Computed values

Q: What does hybrid DFT (HSE06) give for Cs2InSb [P2_1/m]?
A: The theoretical smallest direct gap is 0.802 eV and the hole effective mass (harmonic mean over directions) is 1.257 m_e.

Task: estimate the GW (G₀W₀@HSE06) result for KOTl [C2/m] (-2.4% uniaxial strain along [010]).
Answer: theoretical smallest direct gap 3.104 eV

Task: estimate the DFT (r2SCAN) result for CdAs2 [I4122].
Answer: theoretical smallest direct gap 1.166 eV

Task: estimate the hybrid DFT (HSE06) result for BiMoN3 [Ama2].
Answer: theoretical smallest direct gap 1.977 eV